Computed values

Crystal  Symmetry  System  Method  Remark  Result
K₂Sn(BO₃)₂  R-3m, no. 166  wavelength: 213, thickness: 1000, diameter: 30, bias: 2, gap: HSE06, bands: semilocal  a photodiode's simulation (drift-diffusion, with HSE06's gap and AMSET on r²SCAN's bands)  -  photodiode 3 dB bandwidth 3.12 GHz; quantum efficiency η at λ = 213 nm 76 %; bandwidth-efficiency product 2.38 GHz; saturation photocurrent per unit area 953.0 A/cm²
Sr₂CuGa(0001) surface  R3m, no. 160  -  DFT (r2SCAN)  -  surface energy σ 0.24 J m-2
Be₂PbSiAs₄  I-4, no. 82  temperature: 300, mass of: Pb, mass: 118.7  Boltzmann equation in r²SCAN, with Pb's mass set to 118.7  without scattering by electrons  r2SCAN lattice thermal conductivity κ_lat in the b direction at 300 K from the Boltzmann transport equation with one element's mass altered 28.54 W/m-K; lattice thermal conductivity along the c axis at 300 K (BTE, r2SCAN, one element's mass modified) 22.98 W/m-K
NiAs-type MnSb  P6₃/mmc, no. 194  -  G0W0@PBEsol  -  inelastic lifetime τ of 2 eV electrons from PBEsol-based G0W0 2.3 fs; hot-electron inelastic scattering length at 2 eV by G0W0 starting from PBEsol 1.1 nm; hot-electron inelastic scattering length at 5 eV by G0W0 starting from PBEsol 1.1 nm; τ_h at 2 eV (G₀W₀, PBEsol starting point) 4.9 fs; hole IMFP at 2 eV from PBEsol-based G0W0 1.3 nm; majority/minority spin ratio of the hot-electron mean free path at 2 eV from one-shot GW on top of PBEsol 7.3